We ran LDA on SrLiSn in P-6m2 and found that its E_f is -0.60 eV/atom.

We ran rev-vdW-DF2 on PtB in R-3m and found that its E_f is -0.15 eV/atom.

When LiIrSi2O6 in R3 is calculated with HSE, the E_f is -1.95 eV/atom.

We ran GGA-PBEsol on Cu2ZnTiS4 in Pmn2_1 and found that its E_f is -0.76 eV/atom.